GaAlO3 (R32), neutral Ga vacancy, 40-atom cell | DFT-PBE | average outward relaxation of the first-neighbor shell around the defect 0.150 Å | largest host-atom relaxation distance 0.368 Å
hexagonal Na₃Bi (P6₃/mmc, #194), point defect V_{Bi}[0], 24-atom cell | DFT-PBEsol | average outward relaxation of the first-neighbor shell around the defect 0.065 Å | largest host-atom relaxation distance 0.494 Å